Calculations on NiO2F (110) (C222_1) (4.0 Å thick film) with hybrid DFT (HSE06) yield an ionisation energy of 6.39 eV.

Calculations on the (010) surface of Mg6S5Se (C2/m) (16.6 Å film) with DFT-PBEsol yield an ionisation energy of 4.99 eV.